First-principles data

Q: What does PBE+D3(BJ) give for Zr3TaSe8 (P2/m, monoclinic)?
A: The average layer spacing d_avg is 6.043 angstrom.